Calculated properties

Within DFT-HSE06, NaZnAsO$_4$ [#82] is found to have an energy of formation of -1.6 eV/atom. Mo$_2$Ge [#162] was studied in DFT-PBEsol (remark: doubtful: it relaxed to a cell whose proportions differ from the given one's by over 8%), where its energy of formation equals 0.4 eV/atom. MgZrZn [#129] was studied in DFT-r2SCAN, where its energy of formation equals -0.1 eV/atom. Within DFT-PBEsol, SnGeO$_4$ [#82] is found to have an energy of formation of -1.5 eV/atom. In$_6$P$_3$BiSb$_2$ [#156] was studied in MS2 (remark: doubtful: it includes the strain energy of another functional's geometry), where its energy of formation equals -0.1 eV/atom. Within PET-OMat-S (machine-learned potential), NaBaAgSnS$_4$ [#82] is found to have an energy of formation of -1.0 eV/atom. La$_2$BiAs [#123] was studied in PBEsol+D3, where its energy of formation equals -1.2 eV/atom. Ta$_6$CP$_5$ [#38] was studied in DFT-PBEsol, where its energy of formation equals -0.3 eV/atom. In experiments on ZnMoO4 (P-1), the formation enthalpy is -1139.7 kJ/mol. Within DFT-HSE06, ZnMoO4 [P2/c] is found to have an energy of formation of -1.8 eV/atom. PtCu$_5$Al$_6$ [#65] was studied in DFT-r2SCAN, where its energy of formation equals -0.4 eV/atom. NbRu4Mo5 [P4/mmm] was studied in PET-OMat-S (machine-learned potential), where its energy of formation equals 0.2 eV/atom. TaNbPt$_2$Se$_6$Te$_2$ [#156] was studied in r2SCAN+rVV10, where its energy of formation equals -0.6 eV/atom. Ac2HfN2Se2 [I4/mmm] was studied in SevenNet-0 (machine-learned potential), where its energy of formation equals -1.9 eV/atom. Mg$_8$SeTe$_7$ [#42] was studied in DFT-PBEsol, where its energy of formation equals -0.9 eV/atom. Within DFT-HSE06, K3RhO4 [I4/mmm] (remark: doubtful: it includes the strain energy of another functional's geometry) is found to have an energy of formation of -1.1 eV/atom. Within MACE-MPA-0 (machine-learned potential), Zr$_3$PtPdNiSi$_3$ [#189] is found to have an energy of formation of -0.8 eV/atom. Within DFT (LDA), C10H12N4O5Te [P1] (remark: doubtful: it includes the strain energy of another functional's geometry) is found to have an energy of formation of -0.5 eV/atom. Pt5Ni3 [R-3m] was studied in SevenNet-0 (machine-learned potential), where its energy of formation equals 0.0 eV/atom. Within PET-MAD-S 1.6 (machine-learned potential), ZrTa$_7$C$_4$ [#6] is found to have an energy of formation of -0.7 eV/atom. Within DFT-PBEsol, MgGe$_2$ [#166] is found to have an energy of formation of -0.1 eV/atom. Within SevenNet-0 (machine-learned potential), Pt$_2$Cu$_3$Au$_3$ [#10] (P2/m ordered phase, 67% dissimilar pairs) is found to have an energy of formation of -0.1 eV/atom. Within PET-OMat-S (machine-learned potential), La$_2$CoAg [#166] is found to have an energy of formation of -0.1 eV/atom. Ti8AsP3Sb4 [I4/mmm] was studied in WC (remark: doubtful: it includes the strain energy of another functional's geometry), where its energy of formation equals -0.6 eV/atom. Within DFT-r2SCAN, BeCd3S4 [P-43m] is found to have an energy of formation of -0.9 eV/atom.